{"compound": "Pb2AuO2I", "space_group": "R-3m", "method": "LAK", "hole mass (harmonic mean over directions) [m_e]": 1.026}
{"compound": "Ir2CoRuSi2", "space_group": "P3m1", "method": "PET-OMat-S (machine-learned potential)", "energy of formation [eV/atom]": -0.38}
{"compound": "ordered Mg0.5Zn0.5S0.25Se0.75", "space_group": "R3m", "method": "r2SCAN", "mean electron mass [m_e]": 0.19}
{"compound": "CmPd3", "space_group": "Pm-3m", "method": "PBEsol", "density of states within about 0.4 eV of the Fermi level [states/eV per atom]": 0.647, "largest spin moment on one atom [μB]": 6.682}
{"compound": "NaBaLaBr6", "space_group": "P3", "system": "(0001) biaxial strain, ε = -1%", "method": "r2SCAN", "volume [Å³/atom]": 30.5}
{"compound": "LaCrCl2F4", "space_group": "I4/mmm", "system": "spins alternating (001) planes", "method": "HSE06", "remark": "doubtful: it includes the strain energy of another functional's geometry", "energy relative to the ferromagnetic start [meV per Cr atom]": -1.23}
{"compound": "InBiS2", "space_group": "C2/m", "method": "optB88-vdW", "remark": "doubtful: it includes the strain energy of another functional's geometry", "energy of formation [eV/atom]": -0.53}
{"compound": "Ba2CdAs2", "space_group": "Ibam", "method": "r2SCAN", "computed band gap [eV]": 1.00}